Computed values

crystal, symmetry, case, theory, remark, result
monoclinic Ga2O3, -, "lithium-lithium pair (Li(Ga)–Li(i)), most stable geometry for each charge state", r2SCAN meta-GGA, not checked against measurements, "lowest principal value of the elastic dipole (positive if it expands the crystal) (charge -1, Fermi level at the valence band top) 2.0 eV; middle principal value of the elastic dipole (positive if it expands the crystal) (charge -1, Fermi level at the valence band top) 6.6 eV; highest principal value of the elastic dipole (positive if it expands the crystal) (charge -1, Fermi level at the valence band top) 12.8 eV"
H-terminated Si(001)-(2×1) with nonrebonded SB steps, -, "reaction Ge2H6(g) + H* → GeH3* + GeH4(g) (exchange with a surface group; the molecule's Ge atom gives one of its own H atoms to the leaving group, and takes the surface's) at a surface Si atom at a step's edge, lateral cell area of 4.73 nm²", transition-state theory on r2SCAN+rVV10, not checked against measurements, "log10 of the rate constant of crossing the barrier in s⁻¹ (from the adsorbed state, 800 °C) 6.3"
monoclinic ZrO2, P21/c, "W on Zr's site, net spin 2 μB at charge 0 and 3 μB at charge -1", DD-r2SCAN + one-dimensional multiphonon theory with HSE06 coupling, "from an extrapolated curve; other routes probably dominate; such values missed their lab check badly, and real capture can be far faster", direct multiphonon capture cross-section at 300 K (electron capture at charge 0) 1e-16 cm²
thermal molybdenum ALD on Mo(110) with allyl(cyclopentadienyl)molybdenum dicarbonyl followed by O2, -, "doses: 10 Pa for 2 s then 100 Pa for 10 s, with 5 s purges", a mean-field microkinetic model on r2SCAN+rVV10//rev-vdW-DF2 (worse than guessing on published processes), "this model missed its lab check; the precursor already loosens a ligand as it lands; the model has no sink for the precursor's carbon, so any that stays limits growth; saturation is unsure, as dense layers rebuild the surface; no growth of Mo, with solid MoO2 favoured; that may be false, as this functional puts deposition too far uphill", net Mo growth per cycle (100 °C) 0.00 atoms/nm²
"initially bare Ru(0001), then modified (added Cl: 7.9 per nm²)", -, "recoil ejection of Cl from the surface, kick along the outward normal to the Cl atom, which has 3 Cl-Ru bonds to the surface and is outermost, 0.76 nm² cell at 0 K, one trajectory after a recoil of 3.513 eV", r2SCAN molecular dynamics, -, rise of the Cl (at 13.79 fs) 0.58 Å; rise of the Cl (at 26.2 fs) 1.02 Å; rise of the Cl (at 44.26 fs) 1.55 Å; rise of the Cl (at 66.78 fs) 2.07 Å; rise of the Cl (at 88.73 fs) 2.50 Å
amorphous SiO2 with 4.1 OH/nm², -, "bis(tert-butylimido)bis(dimethylamido)molybdenum adsorbed on a full inhibitor layer of acetic acid (bound by AcOH + OH* → C2H3O2* + H2O; 3.4 per nm²), in-plane cell area 1.45 nm², pressure of the gas 10 Pa", transition-state theory on r2SCAN+rVV10, not checked against measurements; one patch of a glass that a learned potential made; the slab has a lower form; with estimated vibrations, "log10 of the equilibrium fractional coverage by the intact molecule, ignoring reactions (250 °C) -8.2"
a free-standing (010) film of 6 cation layers cut from monoclinic (P21/c) HfO2, -, "at +3% biaxial strain, bare", one-shot HSE06 on r2SCAN+rVV10 orbitals and geometries, not checked against measurements, "surface energy (mean of both faces, relative to the equally strained crystal) 1.65 J/m2; energy relative to the bulk monoclinic (P21/c) phase without strain 521.4 meV per cation; energy of the equally strained crystal that it was cut from relative to the bulk monoclinic (P21/c) phase without strain 40.8 meV per cation"
clean Cu2O(111), -, "ligand transfer O* + SF4 → O-SF3* + F*, which hands F to a top Cu atom (originally bonded to 1 O), A = 1.24 nm² per surface cell", transition-state theory on HSE06-D3(BJ)//r2SCAN+rVV10, not checked against measurements; a barrierless path may exist; much of the barrier may be the way back from a partly reacted state, "log10 of the rate of crossing the barrier in s⁻¹ (from the gas at 1 Torr, per free site, 150 °C) 2.1; log10 of the rate of crossing the barrier in s⁻¹ (from the gas at 1 Torr, per free site, 250 °C) 2.0; log10 of the rate of crossing the barrier in s⁻¹ (from the gas at 1 Torr, per free site, 350 °C) 2.0; log10 of the rate constant of crossing the barrier in s⁻¹ (from the adsorbed state, 150 °C) 2.7; log10 of the rate constant of crossing the barrier in s⁻¹ (from the adsorbed state, 250 °C) 4.6; log10 of the rate constant of crossing the barrier in s⁻¹ (from the adsorbed state, 350 °C) 5.9"